Simulation summary

We ran rev-vdW-DF2 on a bilayer of GaSe-type GaInSe2 (Se-In-Ga-Se from the bottom) on GaSe-type GaInSe2 (Se-Ga-In-Se from the bottom) sliding from AbbA BccB to AbbA CaaC stacking (bottom-up stacking notation, uppercase anions) (remark: the same calculation in r2SCAN+rVV10 missed its lab check; sensitive to the choice of valence shells) and found that its width of a shear domain wall (Frenkel-Kontorova model) is 3.85 nm.